formula; space group; functional; atomic volume [A^3/atom]
Ir3Ni5Ta4; No. 12; DFT-PBEsol; 13.7